Computed values

CoMnAlO4 (cobalt manganese aluminum oxide) (P4_122)
functional: r²SCAN+U
square root of the per-axis mean-square displacement (MSD) of Co at 298 K: 0.067 Å
square root of the per-axis mean-square displacement (MSD) of Mn at 298 K: 0.061 Å
square root of the per-axis mean-square displacement (MSD) of Al at 298 K: 0.063 Å
square root of the per-axis mean-square displacement (MSD) of O at 298 K: 0.069 Å

KCu3Te2 (C2/m), electrons
functional: r²SCAN with spin–orbit coupling
remark: The undoped crystal's own electrons and holes change the coefficient by 10 μV/K or more up to 10¹⁸ per cm³ at 900 K, and the second set's often at heavier doping and lower temperature too. Those values hang on the gap, and on giving electrons and holes the same relaxation time. r2SCAN usually makes a gap too narrow. HSE06 gives these bands a gap of 1.28 eV
peak relaxation-time-normalized power factor at 300 K with S at least 100 μV K⁻¹ in absolute value: 11 ×10¹⁰ W/(m K² s)

ZnAl2TeSe3 (P1)
functional: r2SCAN meta-GGA
index of refraction (polarization at polar angle 65° from z, azimuth 41° from x): 2.465
index of refraction (polarization at polar angle 67° from z, azimuth −61° from x): 2.479
index of refraction (polarization at polar angle 35° from z, azimuth 172° from x): 2.488

Mn3PdO8 (manganese palladium oxide) (R-3m), T/K = 300
functional: r²SCAN+U+rVV10
median phonon group velocity (heat-carrying modes, minimum-κ direction): 1.5 km s⁻¹
median lifetime of the phonons responsible for heat conduction along the hardest heat-flow direction: 42 ps